DFT results

Within r2SCAN meta-GGA, Cd(HF)(AsF₆)₂ (space group P2₁/c, #14) is found to have a theoretical energy gap of 5.4 eV.
HfRh5Zn2 (space group I4/mmm) was studied in r2SCAN meta-GGA, where its ε″ (interband, 3 eV) equals 16 and its ε″ (interband, 5 eV) equals 7.8.
Within r2SCAN+U+rVV10, Rb3TiCl4F2 (space group I4/mmm) is found to have an electron effective mass m* of 16.00 m₀.
Within r2SCAN+rVV10, Cs₂Sc₂US₆ (space group C2/m, #12) is found to have an avg. Bader vol. (Cs) of 36.3 Å3, an avg. Bader vol. (Sc) of 10.3 Å3, an avg. Bader vol. (U) of 19.4 Å3 and an avg. Bader vol. (S) of 31.6 Å3.
RaAsH (space group R3m) was studied in r2SCAN+rVV10, where its in-plane (ab) electron effective mass equals 0.52 m₀ and its effective mass of electrons along the crystallographic c axis equals 0.38 m₀.
LaSc₂Co (space group C2/m, #12) was studied in r2SCAN meta-GGA, where its E_f equals 0.0 eV per atom.
Within r2SCAN+rVV10 shifted to the HSE06 gap, Sr₂MgP₂ (space group Cmc2₁, #36) is found to have a refractive index n_a at 589 nm of 3.00, a refractive index n along [010] at λ = 589 nm of 2.93 and a refractive index along the c axis at 589 nm of 3.01.
AuBiSb (space group P2₁3, #198) was studied in r2SCAN+rVV10, where its average volume per atom equals 26 Å³ per atom.